CoSi2, (110) slab, CaF2 type, unreconstructed, vicinal of (111), intact Si-Co-Si terrace layer, lowest-energy edge (PBEsol, midpoint μ), min. CN = 6 at Co, stoichiometric by LDA on rescaled PBEsol geometries (remark: not checked against measurements) -> work function 5.15 eV
post-perovskite NaIrO3, r²SCAN geometry, a < c < b setting by LAK -> ballistic conductance per area (across the (111) plane) 0.653 ×10¹⁵ S/m²
gas-phase reaction Al(C2H5)Cl2 → Al(CH2)Cl2 + CH3 by a collision-limit estimate on r²SCAN-D4//PBE0-D3(BJ) with Lindemann falloff (remark: not checked against measurements) -> log10 of an upper bound on the rate constant in s⁻¹ (300 °C, in 100 Pa of N2) -10.2
GaN, F–F complex (F_i–F_i), charge -1, spin 1/2, about Cs symmetry, nucleus: Ga with 4 N at 1.92 to 1.95 Å, 4.02 Å from the atom with the most spin, mean of 2 alike by HSE06 (remark: the isotropic part lacks core polarization) -> isotropic ⁶⁹Ga hyperfine coupling a -3.39 MHz, axial ⁶⁹Ga hyperfine coupling b (A∥ = a + 2b) 0.96 MHz
the reaction CHCHCHCHCCHC* → CHCHCCHC* + C2H2* on Rh(111) by r²SCAN+rVV10//rev-vdW-DF2 (remark: not checked against measurements; the slab's lower magnetic state isn't used) -> reaction energy (each species adsorbed separately) 0.24 eV
CH2 on a ScSi(010) surface terminated by both Sc and Si atoms (indexed with c < a < b) by optB88-vdW//rev-vdW-DF2 (remark: the same calculation in rev-vdW-DF2 missed its lab check; the program warned about an electronic state) -> formation energy (against CH4(g) and H2(g)) 1.10 eV
a single Ru adatom on Ru(0001) with Mo in a quarter of its top layer by PBEsol (remark: not checked against measurements; the added element's arrangement is assumed) -> hopping diffusion barrier in the easiest direction 0.618 eV
anatase TiO2 with 2 Al for Ti and 1 O vacancy in 12 formula units, lowest arrangement found, stress-free, space group C2/m, the ideal anatase cell's axes a ≤ b by r²SCAN+rVV10 (remark: not checked against measurements) -> lattice constant a 3.659 Å, lattice constant b 3.804 Å, lattice constant c 9.689 Å, volume per formula unit 33.69 Å³, largest deviation of a cell angle from 90° 2.2 degrees